Calculations on C_O-N_O in ordered Hf₀.₅Zr₀.₅O₂ in Pc (polar orthorhombic phase, Hf and Zr in alternate (001) planes, charge 0, spin 1/2, on the O site with 2 Hf and 2 Zr at a mean 2.19 Å and the O site with 2 Hf and 2 Zr at a mean 2.19 Å, about C1 symmetry, nucleus: Hf with 6 O at 2.02 to 2.22 Å and 1 N at 2.41 Å, 3.63 Å from the atom with the most spin) with HSE06 hybrid DFT yield a net unpaired spin inside the atomic Voronoi polyhedron of 0.024 electrons, an atomic s spin population ρs (PAW sphere) of 0.001 electrons, a spin-up minus spin-down p occupation in the atom's PAW sphere of 0.001 electrons and a d-orbital spin population in the atom's PAW sphere of 0.017 electrons.

Calculations on Ti_Zr in baddeleyite (O₂Zr) (charge -1, spin 1/2, about C1 symmetry, nucleus: Ti with 7 O at 2.03 to 2.34 Å, part of the defect and with the most spin) with PBEsol on HSE06 geometries yield a net unpaired spin inside the atomic Voronoi polyhedron of 0.788 electrons.

Calculations on Mg on Al's site next to Y on Al's site in wurtzite AlN in P63mc (charge +1, spin 1, about C1 symmetry, nucleus: Y with 5 N at 2.14 to 2.83 Å, part of the defect, 2.19 Å from the atom with the most spin) with r2SCAN on HSE06 geometries yield a net unpaired spin inside the atomic Voronoi polyhedron of 0.050 electrons.

Calculations on Ca_Al-Cuᵢ in alpha-Al₂O₃ in R3̄c (charge -1, spin 1/2, about C3 symmetry, nucleus: Cu with 6 O at 2.10 to 2.24 Å and 1 Al at 2.14 Å, part of the defect, 2.14 Å from the atom with the most spin) with r2SCAN on HSE06 geometries (remark: this charge is never the stable one) yield a net unpaired spin inside the atomic Voronoi polyhedron of 0.220 electrons.

Calculations on Rh_Si in 3C-CSi (3C polytype, charge 0, spin 1/2, about C3v symmetry, nucleus: Si with 4 C at 1.86 to 1.89 Å, 3.1 Å from the atom with the most spin, mean of 3 alike) with PBEsol on HSE06 geometries yield a net unpaired spin inside the atomic Voronoi polyhedron of 0.010 electrons.

Calculations on Te_Si-v_Si in diamond cubic Si (charge 0, spin 1, about C3v symmetry, nucleus: Si with 4 Si at 2.36 to 2.37 Å, 3.97 Å from the atom with the most spin, mean of 6 alike) with PBEsol on HSE06 geometries (remark: the ground state is unsure) yield a net unpaired spin inside the atomic Voronoi polyhedron of 0.032 electrons.

With HSE06 hybrid DFT, we obtain for C_O-Y_Hf in monoclinic HfO₂ in P2₁/c (charge +2, spin 1/2, on the O site with 3 Hf at a mean 2.08 Å, about C1 symmetry, nucleus: Hf with 6 O at 2.06 to 2.22 Å and 1 C at 2.30 Å, 2.3 Å from the atom with the most spin) a net unpaired spin inside the atomic Voronoi polyhedron of 0.096 electrons, an atomic s spin population ρs (PAW sphere) of 0.001 electrons, a spin-up minus spin-down p occupation in the atom's PAW sphere of 0.006 electrons and a d-orbital spin population in the atom's PAW sphere of 0.081 electrons.

With r2SCAN on HSE06 geometries, we obtain for a vanadium dopant on a La site in A-La₂O₃ (charge 0, spin 1, about C3v symmetry, nucleus: V with 4 O at 1.91 to 1.97 Å, part of the defect and with the most spin) a net unpaired spin inside the atomic Voronoi polyhedron of 1.832 electrons.

With DD-PBE0 on HSE06 geometries, we obtain for B_Ga-O_As in zincblende AsGa (charge 0, spin 1/2, about C3v symmetry, nucleus: Ga with 4 As at 2.45 to 2.46 Å, 6.51 Å from the atom with the most spin, mean of 3 alike) (remark: this charge is never the stable one) a net unpaired spin inside the atomic Voronoi polyhedron of 0.003 electrons.

With DD-PBE0 on HSE06 geometries, we obtain for F_O-P_Si in sinoite (N₂OSi₂) (charge +1, spin 1/2, about C1 symmetry, nucleus: P with 3 N at 1.64 to 1.65 Å, part of the defect and with the most spin) a net unpaired spin inside the atomic Voronoi polyhedron of 0.540 electrons.

Calculations on N_O-N_O in tetragonal rutile O₂Sn (charge -1, spin 1/2, about Cs symmetry, nucleus: Sn with 6 O at 2.04 to 2.07 Å, 4.7 Å from the atom with the most spin) with HSE06 hybrid DFT yield a net unpaired spin inside the atomic Voronoi polyhedron of -0.001 electrons.

With PBEsol on HSE06 geometries, we obtain for a vanadium interstitial defect in zincblende Si₀.₅Ge₀.₅ (an ordered alloy, charge 0, spin 1/2, about C3v symmetry, nucleus: Ge with 4 Si at 2.40 to 2.48 Å and 1 V at 2.78 Å, 2.78 Å from the atom with the most spin, mean of 3 alike) (remark: the ground state is unsure) a net unpaired spin inside the atomic Voronoi polyhedron of 0.042 electrons.

Calculations on Au_C in diamond (C) (charge 0, spin 3/2, about Td symmetry, nucleus: C with 4 C at 1.54 to 1.56 Å, 2.96 Å from the atom with the most spin, mean of 12 alike) with r2SCAN on HSE06 geometries yield a net unpaired spin inside the atomic Voronoi polyhedron of 0.018 electrons.

With r2SCAN on HSE06 geometries, we obtain for Au_Mg in rocksalt MgO (charge 0, spin 1/2, about D4h symmetry, nucleus: Au with 6 O at 2.19 to 2.37 Å, part of the defect and with the most spin) a net unpaired spin inside the atomic Voronoi polyhedron of 0.518 electrons.

With r2SCAN on HSE06 geometries, we obtain for Si on Ga's site next to a vacancy of Ga in zinc-blende GaP in F-43m (charge +1, spin 3/2, about Cs symmetry, nucleus: Si with 4 P at 2.26 to 2.29 Å, part of the defect, 5.97 Å from the atom with the most spin) (remark: the ground state is unsure) a net unpaired spin inside the atomic Voronoi polyhedron of 0.016 electrons.

Calculations on Si on Y's site in cubic Y2O3 in Ia-3 (charge +2, spin 1/2, on the Y site with 6 O at a mean 2.28 Å, about C1 symmetry, nucleus: Y with 6 O at 2.19 to 2.43 Å, 2.31 Å from the atom with the most spin) with DD-PBE0 on HSE06 geometries yield a net unpaired spin inside the atomic Voronoi polyhedron of -0.006 electrons.